According to DFT-PBE, TiNbSiGe (Cm) (remark: without LO-TO splitting) has a highest optical phonon frequency at Γ of 371 cm-1.
According to hybrid DFT (HSE06), the (11-20) surface of Mg4S2SeTe (P3m1) (8.4 Å film) has a calculated lowest direct bandgap of 3.363 eV.